- NbW5 [P-3m1]: r²SCAN ρ_calc 17.30 g/cc, avg. NN distance rNN 2.751 Å, unit-cell parameter a 4.508 Å, c-axis lattice parameter 5.520 Å, mean Nb-site bond distance (CN = 8) 2.763 Å
- CoPdNi2 [R3m], (0001) biaxial strain, ε = -1.2%: rMS-RPBEl net spin moment 0.90 μB/atom
- Rb4SSe [R-3m]: PET-OMAD-S (machine-learned potential) enthalpy of formation -1.04 eV/atom
- HgAl2Se2 [R-3m]: mBEEF effective mass of electrons 0.48 m₀
- Ti2Pb [P6_3/mmc]: HSE06 enthalpy of formation -0.09 eV/atom
- 2H-CrS2, +1.8% shear deformation between [11-20] and [0001]: r2SCAN+D3(BJ) softest optical mode frequency at q = 0 (negative if unstable) 24.99 1/cm
- SrTaP2O8 [C2/m]: PBEsol Debye temperature from elastic constants 383.6 K
- Ti4Co3Cu [Pmmm]: EAM (force field) atomic volume 14.3 Å3/atom
- PrFe2 [Fd-3m]: mTASK calculated band gap Eg 0.00 eV
- MgBeCu2F8 [P-1]: PBEsol atomic volume 10.2 Å3/atom
- Ti6HfNb2In3 [Cmmm], +2.4% biaxial strain in the (001) plane: HSE06 atomic volume 19.1 Å3/atom
- Pt4Ni6LiAu [I4/mmm]: r²SCAN (remark: doubtful; without LO-TO splitting) highest-frequency Γ mode without LO–TO splitting 390 1/cm